Calculated properties

- Fe$_2$Rh$_3$Ir$_5$ (C2/m): DFT-r2SCAN ρλ figure of merit along the worst transport axis 17.7 ×10⁻¹⁶ Ω m²
- IrNb$_3$(PO$_4$)$_6$ (R3): DFT-r2SCAN cohesive energy with SOC 5.78 eV per atom
- AsIF8 (C2/c): r²SCAN+rVV10 electric field gradient V$_{zz}$ at As 9.75 ×10²¹ V/m², EFG asymmetry parameter η at the As site 0.24, magnitude of the As quadrupole coupling constant 73.3 MHz, frequency of the uppermost As NQR line 37.0 MHz, electric field gradient V$_{zz}$ at I -226 ×10²¹ V/m², EFG asymmetry parameter η at the I site 0.17
- C$_{12}$H$_{12}$Br$_6$N$_6$Re (P$\bar{1}$): r²SCAN+rVV10 mean Bader charge on rhenium atoms 1.51 e, mean Bader charge on carbon atoms 0.14 e, mean Bader charge on nitrogen atoms -0.52 e, mean Bader charge on hydrogen atoms 0.25 e, mean Bader charge on bromine atoms -0.52 e